Simulation summary

- tetragonal HgCd3Te4 in No. 121: HSE06 calculated minimum vertical band gap 1.083 eV; vs lab value: Cd0.75Hg0.25Te (alloy, F-43m): optical gap 1.03 eV (film, electrodeposited, annealed at 300 C, optical absorption)
- chalcopyrite ZnSiP2 in No. 122, -0.8% axial strain in the [100] direction: r²SCAN calculated minimum vertical band gap 1.599 eV; vs lab value: unstrained ZnSiP2 (chalcopyrite, I-42d): smallest direct gap 2.96 eV (298 K, at Gamma)
- tetragonal Ga2Se3 in No. 109, (001) plane strained biaxially by +1.2%: DD-RSH-CAM calculated minimum vertical band gap 3.295 eV; vs lab value: unstrained Ga2Se3 (α, sphalerite, F-43m): smallest direct gap 2.1 eV
- orthorhombic Cd2MgSe3 in No. 44: DD-r2SCANH calculated minimum vertical band gap 2.676 eV
- wurtzite BeTe in P63mc, +1.2% biaxial strain in the (0001) plane: MS2 calculated minimum vertical band gap 3.054 eV; vs lab value: unstrained BeTe (zinc blende, F-43m): smallest direct gap 4.1 eV (300 K, optical reflection)
- Ag2CdGeS3Se in Cm: LC-ωPBE calculated minimum vertical band gap 6.207 eV
- cubic ScAuGe in No. 216, -1.6% axial strain in the [111] direction: HSE06 calculated minimum vertical band gap 1.213 eV
- rhombohedral CaIn2TiO6 in No. 146: DD-r2SCANH calculated minimum vertical band gap 5.231 eV
- MgBi2Te4 in R-3m: optB86b-vdW calculated minimum vertical band gap 0.547 eV
- monoclinic TiPtS2Se2 in No. 12, in the unit cell of SnPtS2Se2: HSE06 calculated minimum vertical band gap 1.056 eV
- tetragonal K4IClBr2 in No. 82: HSEsol calculated minimum vertical band gap 4.980 eV
- SrPdF6 in Fm-3m: PBEsol calculated minimum vertical band gap 2.094 eV
- Cu2CdSiSeTe3 in Cm, -3% uniaxial strain along [100]: evGW0@r2SCAN calculated minimum vertical band gap 0.992 eV
- tetragonal LuSbO4 in No. 88: HISS calculated minimum vertical band gap 5.588 eV
- rhombohedral MgHgO2 in No. 166: HSE06 calculated minimum vertical band gap 3.641 eV
- rhombohedral ZnHgTi2O6 in No. 146, +1.2% axial strain in the [0001] direction: PBEsol calculated minimum vertical band gap 2.458 eV
- hexagonal KYO2 in No. 194: HSE06 calculated minimum vertical band gap 5.771 eV
- cubic RhAsSe in No. 198: HSE06 calculated minimum vertical band gap 1.968 eV
- Na3AuO in Pm-3m, +3% biaxial strain in the (001) plane, other dimensions held: LDA calculated minimum vertical band gap 0.974 eV
- orthorhombic MgCd5Se6 in No. 21: RS-DDH calculated minimum vertical band gap 1.974 eV
- trigonal AlAsSiSe in No. 156: RS-DDH calculated minimum vertical band gap 2.186 eV
- orthorhombic BaAu2GeSe4 in No. 23, in the unit cell of BaAu2SiSe4: optB88-vdW calculated minimum vertical band gap 0.595 eV
- Hg2Zn3Se4Te in R3m, +1% biaxial strain in the (0001) plane, other dimensions held: r²SCAN calculated minimum vertical band gap 0.180 eV
- tetragonal CsRbH2Br4 in No. 97, in the unit cell of CsRbH2Cl4: r2SCAN0+SOC calculated minimum vertical band gap 6.661 eV